Simulation summary

rev-vdW-DF2//r²SCAN+rVV10 gives CH2 adsorbed on bare Ge(100), with buckled dimers (p(2×2)) (coverage 0.78 per nm², intact) (remark: the same calculation in r2SCAN+rVV10 missed its lab check; at best metastable, as a reacted form is lower in r2SCAN+rVV10) an adsorption energy (negative if bound) of -3.89 eV.